Within r2SCAN on HSE06 geometries, Mn on Ga's site in InGaZnO4 (P2/m) (Ga and Zn ordered in rows, charge +1, spin 3/2, about Cs symmetry, nucleus: In with 6 O at 2.15 to 2.33 Å, 3.65 Å from the atom with the most spin) is found to have a CQ(¹¹⁵In) of 231 MHz and a ∫(ρ↑ − ρ↓) dV over the atom's Voronoi cell of 0.003 electrons. Si on In's site next to interstitial O in bixbyite In2O3 (Ia-3) (charge 0, spin 1/2, on the In site with 6 O at a mean 2.19 Å, about C1 symmetry, nucleus: In with 6 O at 2.09 to 2.29 Å, 2.25 Å from the atom with the most spin) was studied in HSE06 (remark: this charge is never the stable one), where its CQ(¹¹⁵In) equals -164 MHz, its ηQ equals 0.40, its ∫(ρ↑ − ρ↓) dV over the atom's Voronoi cell equals -0.006 electrons, its spin-up minus spin-down s occupation in the atom's PAW sphere equals -0.003 electrons, its p-orbital spin population in the atom's PAW sphere equals -0.004 electrons and its d-projected spin magnetization within the atom's PAW sphere equals -0.001 electrons.